the reaction CH3CH(CH3)OH* → CH3CH(CH3)O* + H* on N/Ti-terminated TiN(100) by optB88-vdW//rev-vdW-DF2 (remark: not checked against measurements) -> reaction energy relative to isolated adsorbed species, without coadsorbate interactions -0.37 eV
non-crystalline Si<sub>3</sub>N<sub>4</sub> with areal densities of 4.3 F and 4.3 NH per square nanometre, butanethiol adsorbed, 1.16 nm² supercell, gas pressure 10 Pa by transition-state theory on HSE06-D3(BJ)//r²SCAN+rVV10 (remark: not checked against measurements; one patch of a glass that a learned potential made; the slab has a lower form) -> log10 of the equilibrium fractional coverage by the intact molecule at 250 °C, ignoring reactions -5.8
dissociative electron capture by gaseous C<sub>2</sub>F<sub>5</sub>I to give C<sub>2</sub>F<sub>5</sub> + I⁻, parent molecule: pentafluoroiodoethane by ωB97M-V//ωB97X-D3(BJ) (remark: not checked against measurements) -> thermodynamic energy threshold E<sub>thr</sub> at 0 K -0.74 eV
amorphous HfO<sub>2</sub> with 6.7 OH/nm², (cyclopentadienyl)tris(dimethylamido)hafnium adsorbed on a full inhibitor layer of pyrrole (bound by pyrrole + OH* → C4H4N* + H2O; 3.3 per nm²), lateral cell area: 1.19 nm² by transition-state theory on r²SCAN+rVV10 (remark: not checked against measurements; one patch of a glass that a learned potential made; with estimated vibrations) -> Arrhenius parameter E<sub>a</sub> of molecular desorption at 250 °C 0.90 eV, log10 of the pre-exponential factor for molecular desorption in s⁻¹ at 250 °C 19.1, log10 of the rate coefficient for molecular desorption in s⁻¹ at 150 °C 8.4, log10 of the rate coefficient for molecular desorption in s⁻¹ at 250 °C 10.5, log10 of the rate coefficient for molecular desorption in s⁻¹ at 350 °C 11.8
H atom transfer from adsorbed CH<sub>2</sub>NH to the Si-terminated (112) surface of tetragonal MoSi<sub>2</sub>, leaving CH<sub>2</sub>N* by rev-vdW-DF2 (remark: this method missed its lab check) -> forward activation barrier from the adsorbed reactant 1.20 eV, E<sub>TS</sub> − E(gas-phase reactant) -0.56 eV
gas-phase DEA reaction InHF<sub>2</sub> + e⁻ → InF<sub>2</sub>⁻ + H by ωB97M-V//ωB97X-D3(BJ) (remark: not checked against measurements) -> thermodynamic energy threshold E<sub>thr</sub> at 0 K -0.23 eV
gas-phase protolysis Ti(N(CH3)2)4 + CH3OH → Ti(N(CH3)2)3(CH3O) + HN(CH3)2 by ωB97X-D3(BJ) -> activation entropy at 298 K and 1 bar relative to the separated reactants on the singlet surface -186.0 J/(mol K), ΔE<sub>ZPE</sub> (singlet TS minus separated reactants) 0.2 kJ/mol
gaseous IrH(SiH3)(acac)(CO)2, acac: acetylacetonate by ωB97X-D3(BJ) -> μ 3.62 D